O interstitial near the amorphous Al2O3/amorphous InGa3Zn2O8 interface, 1.2 Å into the amorphous Al2O3 from interface 2, bonded to 1 Ga + 1 O + 1 Zn at charge +2, bonded to 2 Al + 1 Zn at charge -2 by HISS (remark: one site in one model; the glass itself may hold the carrier; not converged with the cell's size; its depth differs with its charge; the same calculation in HSE06 missed its lab check) => thermodynamic transition level ε(+1/0) relative to the valence band maximum of amorphous InGa3Zn2O8 0.89 eV